Q: What does DFT (r2SCAN) give for Mg3Au4Ga (space group P4/mmm)?
A: The NN Au–Ga separation is 2.80 Å and the NN Mg–Au separation is 2.80 Å.

Q: What does DFT (r2SCAN) give for Mg₂Pd₅Sb₂ (space group P4/mmm)?
A: The NN Pd–Sb separation is 2.59 Å, the NN Mg–Pd separation is 2.78 Å, the nearest-neighbour spacing d(Pd–Pd) is 2.78 Å and the NN Mg–Sb separation is 3.30 Å.

Task: estimate the r2SCAN+rVV10 result for C₉H₅ClINO (space group P2₁/c).
Answer: NN C–H separation 1.08 Å, NN C–N separation 1.31 Å, NN C–O separation 1.35 Å, nearest-neighbour spacing d(C–C) 1.37 Å, NN C–Cl separation 1.70 Å and NN C–I separation 2.06 Å

Q: What does DFT (r2SCAN) give for Sc2FeSi2 (space group P4/mbm)?
A: The nearest-neighbour spacing d(Si–Si) is 2.42 Å, the NN Fe–Si separation is 2.46 Å and the NN Sc–Si separation is 2.68 Å.

Task: estimate the r2SCAN+U result for Rb₂NaPu₃O₁₂ (space group R3̄m).
Answer: NN Pu–O separation 1.80 Å, NN Na–O separation 2.36 Å and NN Rb–O separation 3.17 Å

Q: What does r2SCAN+rVV10 give for Cs2AgBr2F2 (space group Cmce)?
A: The NN Ag–F separation is 2.11 Å, the NN Ag–Br separation is 2.60 Å and the NN Cs–F separation is 3.12 Å.

Task: estimate the DFT (r2SCAN) result for Na₄AuPu₃S₈ (space group C2/m).
Answer: NN Au–S separation 2.53 Å, NN Na–S separation 2.68 Å and NN Pu–S separation 2.72 Å

Q: What does r2SCAN+rVV10 give for Ce2AuS4 (space group C2/m)?
A: The NN Au–S separation is 2.29 Å and the NN Ce–S separation is 2.74 Å.

Q: What does DFT (r2SCAN) give for Ta₂Pd₈Ga (space group Immm)?
A: The NN Pd–Ga separation is 2.38 Å, the nearest-neighbour spacing d(Pd–Pd) is 2.68 Å and the NN Ta–Pd separation is 2.71 Å.

Q: What does r2SCAN+rVV10 give for Rb2La2PaS6 (space group C2/m)?
A: The NN Pa–S separation is 2.74 Å, the NN La–S separation is 2.88 Å and the NN Rb–S separation is 3.36 Å.

Task: estimate the r2SCAN+rVV10 result for Ba₃Sb₂O (space group Pbam).
Answer: NN Ba–O separation 2.52 Å and nearest-neighbour spacing d(Sb–Sb) 2.84 Å

Task: estimate the r2SCAN+U result for Li2FeCl4 (space group Imma).
Answer: NN Li–Cl separation 2.36 Å and NN Fe–Cl separation 2.43 Å

Q: What does DFT (r2SCAN) give for Y₃Co₇Cu₂ (space group R3̄m)?
A: The nearest-neighbour spacing d(Co–Co) is 2.43 Å, the NN Co–Cu separation is 2.49 Å, the NN Y–Cu separation is 2.83 Å and the NN Y–Co separation is 2.86 Å.

Q: What does r2SCAN+rVV10 give for La₂NiP (space group Cmcm)?
A: The nearest-neighbour spacing d(Ni–Ni) is 2.40 Å and the NN La–P separation is 2.92 Å.

Q: What does r2SCAN+U give for Ca₂FePtO₆ (space group C2/m)?
A: The NN Fe–O separation is 1.98 Å, the NN Pt–O separation is 1.98 Å and the NN Ca–O separation is 2.30 Å.

Q: What does DFT (r2SCAN) give for Ti₂MoFe (space group P4/mmm)?
A: The NN Ti–Fe separation is 2.64 Å and the NN Ti–Mo separation is 2.71 Å.

Q: What does DFT (r2SCAN) give for NaPtUSe3 (space group Cmcm)?
A: The NN Pt–Se separation is 2.50 Å, the NN U–Se separation is 2.86 Å and the NN Na–Se separation is 3.06 Å.

Task: estimate the DFT (r2SCAN) result for HfTiCoIn (space group P4mm).
Answer: NN Ti–Co separation 2.62 Å, NN Hf–Co separation 2.77 Å and NN Ti–In separation 2.92 Å

Q: What does DFT (r2SCAN) give for Sr2Zn3In4Sn (space group P-4m2)?
A: The NN Zn–In separation is 2.63 Å, the NN In–Sn separation is 2.89 Å and the NN Sr–Zn separation is 3.49 Å.

Task: estimate the DFT (r2SCAN) result for Ca₈Pd₂Cu (space group Cm).
Answer: NN Ca–Pd separation 2.91 Å and NN Ca–Cu separation 3.06 Å

Q: What does r2SCAN+rVV10 give for Rb₅AgAs₂ (space group P6₃/mmc)?
A: The NN Ag–As separation is 2.51 Å, the NN Rb–As separation is 3.43 Å and the NN Rb–Ag separation is 3.44 Å.

Q: What does DFT (r2SCAN) give for Ni₂Pd₂GeSi (space group P4mm)?
A: The NN Ni–Si separation is 2.29 Å, the NN Ni–Ge separation is 2.36 Å, the NN Pd–Si separation is 2.37 Å and the NN Pd–Ge separation is 2.46 Å.

Task: estimate the DFT (r2SCAN) result for La₅Pb₃C (space group P6₃/mcm).
Answer: NN La–C separation 2.68 Å and NN La–Pb separation 3.39 Å

Task: estimate the r2SCAN+rVV10 result for Co₂PdTa₄Se₁₂ (space group C2/m).
Answer: NN Co–Se separation 2.37 Å, NN Pd–Se separation 2.44 Å and NN Ta–Se separation 2.50 Å

Task: estimate the r2SCAN+rVV10 result for CsCuZnTe₂ (space group Cmme).
Answer: NN Cu–Te separation 2.43 Å, NN Zn–Te separation 2.68 Å and NN Cs–Te separation 3.90 Å

Task: estimate the DFT (r2SCAN) result for LaPdAu2 (space group Pmmn).
Answer: nearest-neighbour spacing d(Au–Au) 2.82 Å and NN La–Pd separation 2.85 Å

Task: estimate the DFT (r2SCAN) result for Sc3Ni8Pt (space group R3m).
Answer: nearest-neighbour spacing d(Ni–Ni) 2.37 Å, NN Sc–Ni separation 2.69 Å and NN Ni–Pt separation 2.74 Å

Task: estimate the DFT (r2SCAN) result for Mg2RhZn (space group Pm).
Answer: NN Mg–Zn separation 2.59 Å, NN Rh–Zn separation 2.60 Å and NN Mg–Rh separation 2.68 Å

Task: estimate the r2SCAN+rVV10 result for BaSn2P2 (space group P42mc).
Answer: NN Sn–P separation 2.51 Å and NN Ba–P separation 3.41 Å

Q: What does DFT (r2SCAN) give for Mg5PdAg6 (space group Immm)?
A: The NN Mg–Ag separation is 2.78 Å and the NN Pd–Ag separation is 2.89 Å.

Task: estimate the DFT (r2SCAN) result for Ag₂GaAl (space group C2/c).
Answer: NN Ag–Al separation 2.75 Å and NN Ag–Ga separation 2.77 Å

Q: What does DFT (r2SCAN) give for Ru₂GeP (space group P2₁/c)?
A: The NN Ru–P separation is 2.37 Å and the NN Ru–Ge separation is 2.49 Å.